{"formula": "LaCuGa", "sg": "C2/m", "xc": "DFT (r2SCAN)", "isotropically averaged Drude plasma energy [eV]": 3.336, "ρ_0λ averaged over transport directions [10⁻¹⁶ Ω m²]": 19.06}